DFT results

Formula  Symmetry  Theory  Result
SnMoV₂  P4/mmm, tetragonal  r2SCAN  colour CIELAB (L*) 80; colour CIELAB (a*) -1; colour CIELAB (b*) 2; colour CIELAB (C*) 2
Fe₅La₁₂C₁₅  P6̄2m, hexagonal  r2SCAN  nearest neighbours (C–C) 1.34 Å; nearest neighbours (Fe–C) 1.78 Å; nearest neighbours (La–C) 2.57 Å
AgHf₆As₂  P6̄2m, hexagonal  r2SCAN  energy of formation -0.51 eV per atom
V₃CAs  Cmcm, orthorhombic  r2SCAN  interband ε2 (0.5 eV) 63; interband ε2 (0.75 eV) 59; interband ε2 (1 eV) 46; interband ε2 (1.25 eV) 29; interband ε2 (1.5 eV) 30; interband ε2 (2 eV) 24
GaRhNiV  I4̄m2, tetragonal  r2SCAN  mean Bader basin volume (V) 9.6 Å³; mean Bader basin volume (Ni) 12.3 Å³; mean Bader basin volume (Rh) 17.0 Å³; mean Bader basin volume (Ga) 12.2 Å³
InPdSr₂O₆  P2₁/c, monoclinic  r2SCAN  volume 13.1 Å³ per atom
Ca₆SbSe₄  Cmcm, orthorhombic  r2SCAN+rVV10  mean Bader basin volume (Ca) 15.2 Å³; mean Bader basin volume (Sb) 55.8 Å³; mean Bader basin volume (Se) 38.5 Å³
SrBa₂I₆  P6̄2m, hexagonal  r2SCAN + SOC  r2SCAN gap with the coupling 2.91 eV
K₃Ge(OH)S₃·H₂O  P1̄, triclinic  r2SCAN  bulk over shear modulus 1.81; longitudinal sound speed 3.81 km/s; transverse sound speed 2.15 km/s; mean sound speed 2.39 km/s; Debye temperature 265 K; minimum lattice thermal conductivity 0.63 W/(m K)
VNbAu₂S₄  P6̄m2, hexagonal  r2SCAN  quadrupole coupling size (V) 4.95 MHz; highest NQR line (V) 0.973 MHz
In₂Ba₅  Ibam, orthorhombic  r2SCAN  nearest neighbours (Ba–In) 3.52 Å
UCoBaS₃  Cmcm, orthorhombic  HSE06  computed band gap 0.00 eV
Ga₅Ag₃Sr₂  P4̄m2, tetragonal  r2SCAN  width of hyperbolic range 0.00 eV; mean interband ε2 from 800 to 2500 nm 33
CoTi₆N  P1̄, triclinic  r2SCAN  field gradient Vzz (Co) 5.28 ×10²¹ V/m²; field gradient's asymmetry (Co) 0.29; quadrupole coupling size (Co) 53.6 MHz; highest NQR line (Co) 11.4 MHz; field gradient Vzz (N) -1.13 ×10²¹ V/m²; field gradient's asymmetry (N) 0.87
PuUCsO₆  Imma, orthorhombic  r2SCAN shifted to the HSE06 gap  computed onset above band gap 0.19 eV; onset of direct absorption at 10 per μm 3.40 eV; direct absorption at 589 nm 0.00 per μm; efficiency of an ideal solar cell 0.5 μm thick by direct absorption 8.0 %
HgNa₃F₇  Cm, monoclinic  r2SCAN  site moments (Hg) 0.52 μB
AlIrTa  I4mm, tetragonal  r2SCAN  field gradient Vzz (Ta) 12.4 ×10²¹ V/m²; field gradient's asymmetry (Ta) 0.00; quadrupole coupling size (Ta) 952 MHz; highest NQR line (Ta) 204 MHz; field gradient Vzz (Al) -1.16 ×10²¹ V/m²; field gradient's asymmetry (Al) 0.00
Pt₂PaLaGe₂  P3̄m1, trigonal  r2SCAN  states at the Fermi level per eV per atom of its element (Ge 4p) 0.13
AgEuP₄O₁₂  P2₁/c, monoclinic  r2SCAN  other spins edge below the valence band top 0.10 eV; other spins edge above the conduction band bottom 4.04 eV
UY₂K₂S₆  C2/m, monoclinic  r2SCAN+rVV10  largest spin moment within a sphere 1.90 μB
Ga₂ZnPtLa  Imm2, orthorhombic  r2SCAN  electrons per atom (filled shells, Zn 3d) 9.9; band centre from the Fermi level (filled shells, Zn 3d) -7.31 eV; electrons per atom (filled shells, Ga 4s) 1.2; band centre from the Fermi level (filled shells, Ga 4s) -6.57 eV; electrons per atom (filled shells, Ga 4p) 2.4; band centre from the Fermi level (filled shells, Ga 4p) -2.96 eV
UMn₂Na₃Se₆  C2/m, monoclinic  r2SCAN  other spins edge below the valence band top 1.04 eV; other spins edge above the conduction band bottom 0.64 eV
Ag₂RhLa  I4/mmm, tetragonal  r2SCAN  elastic constant (C11) 131 GPa; elastic constant (C12) 116 GPa; elastic constant (C13) 64.8 GPa; elastic constant (C33) 126 GPa; elastic constant (C44) 35.8 GPa; elastic constant (C66) 59.6 GPa
CdUO2(TeO3)2  C2/m  HSE06  computed band gap 3.82 eV
PdCu2Ag  Cmmm  r2SCAN  states at the Fermi level 0.26 per eV per atom
Pt₆VTa  P4/mmm, tetragonal  r2SCAN  electrons per atom (filled shells, Ta 5d) 3.8; band centre from the Fermi level (filled shells, Ta 5d) -4.47 eV; electrons per atom (filled shells, V 3d) 3.7; band centre from the Fermi level (filled shells, V 3d) -2.16 eV; electrons per atom (filled shells, Pt 5d) 8.9; band centre from the Fermi level (filled shells, Pt 5d) -4.13 eV
FeRaIO₆  P312, trigonal  r2SCAN  sizes of spin moments (with spin-orbit coupling, Fe) 3.92 μB
HgNpP₂O₈  C2/m, monoclinic  r2SCAN+U  mean Bader basin volume (Hg) 22.8 Å³; mean Bader basin volume (Np) 16.7 Å³; mean Bader basin volume (P) 2.9 Å³; mean Bader basin volume (O) 16.6 Å³
Co₂PO₄Cl  C2/c, monoclinic  r2SCAN+U  Curie Weiss temperature -56 K
PaK₂Br₂Cl₄  I4/mmm, tetragonal  r2SCAN+rVV10  energy of formation -2.15 eV per atom
HgZnGeS4  I-4  r2SCAN  hole mass (in the ab plane) 0.70 m_e; hole mass (along c) 6.6 m_e
Ti₄InS₈  R3̄m, rhombohedral  r2SCAN  mean Bader charge (In) 1.11 e; mean Bader charge (Ti) 1.80 e; mean Bader charge (S) -1.04 e